Calculated properties

amorphous indium gallium oxide with an atomic In:Ga ratio of 1:2, Ga atom (bonded to 4 O at 1.85 to 1.91 Å), defect-free, quenched sample 1 by r²SCAN (remark: such values missed their lab check; a learned potential made the glass) → quadrupole coupling C_Q of ⁷¹Ga 14.6 MHz, field-gradient asymmetry η 0.61
bare Mo(110) surface, surface Mo atom (bonded to H and 10 Mo; level with the adsorbate-free surface's top heavy atom; one of 2 alike) beside the adsorbed product of the step EtSH → SEt* + H* (EtSH dissociates at a bond to H), coverage 0.89 per nm² by r²SCAN on r²SCAN+rVV10 geometries (remark: the product may have lower forms) → Bader charge of Mo (ground state) 0.07 e, Bader charge of Mo (with the core hole, counting its charge) -0.36 e